Simulation summary

* GaSe (gallium monoselenide) (C2/m), two-dimensional (2D) nanosheet, 2L: r²SCAN+D3(BJ) cleavage energy 0.27 J/m²
* LaPdGa (P-62m): PET-OMat-S (machine-learned potential) elastic constant C44 33.94 GPa, Poisson's ratio (Hill average) 0.365, longitudinal speed of sound in a polycrystal 3.570 km/s, transverse speed of sound in a polycrystal 1.645 km/s, elastic Debye temperature 196.5 K